Calculated properties

When trigonal Ca₂YS₃ (space group P3̄m1, #164) is calculated with r2SCAN+rVV10, the volume is 22.0 Å³ per atom.